Calculated properties

* AlN, Zr–O complex (Zr_Al–O_N), defect charge -2, C1 point symmetry: HSE06 at r2SCAN's lattice mean distance from O to 2 Al neighbours (for the defect's O) 1.821 Å